Simulation summary

Q: What does PBEsol on HSE06 geometries give for F incorporated on the O sublattice complexed with In incorporated on the Hf sublattice (F_O–In_Hf) in m-hafnium dioxide (charge +1, spin 1/2, on the O site with 3 Hf at a mean 2.08 Å, about C1 symmetry, nucleus: O with 2 Hf at 2.14 to 2.26 Å and 1 In at 2.20 Å, with the most spin)?
A: The isotropic ¹⁷O hyperfine coupling a is -18.8 MHz, the axial ¹⁷O hyperfine coupling b (A∥ = a + 2b) is -71.3 MHz, the quadrupole coupling eQVzz/h of ¹⁷O is -6.79 MHz and the net spin on the atom (in its Voronoi cell) is 0.491 electrons.

Task: estimate the HSE06-D3(BJ)//r2SCAN+rVV10 with a ωB97M-V cluster correction result for the reaction O-H* + O-Y(MeCp)2* → (O)2Y(MeCp)* + MeCpH (later ligand exchange; following O-H* + Y(MeCp)3 → O-Y(MeCp)2* + MeCpH; the grafted Y is bonded to one O and one OH of the surface) on OH-terminated amorphous SiO₂ (4.1 OH nm⁻²) (periodic cell with a 1.45 nm² cross section) (remark: r2SCAN+rVV10 missed its lab check on barriers; one patch of a glass that a learned potential made).
Answer: activation barrier (largest rise from a minimum to a saddle) 0.95 eV and reverse barrier (from the adsorbed products) 0.88 eV

Task: estimate the HSE06 result for ZrO₂:(V,N) in the polar Pca2₁ phase, 3.12% cation-site V and 1.56% anion-site N (zero pressure, one Zr₃₁VO₆₃N SQS) (remark: not checked against measurements).
Answer: Hill bulk modulus 195 GPa and Hill shear modulus 102 GPa

Task: estimate the vdW-DF2 result for Ni(100) with adsorbed OH and no other surface species or termination layer (non-dissociative adsorption, θ = 1.04 nm⁻²) (remark: the same calculation in r2SCAN+rVV10 missed its lab check).
Answer: adsorption energy (negative if bound) -3.22 eV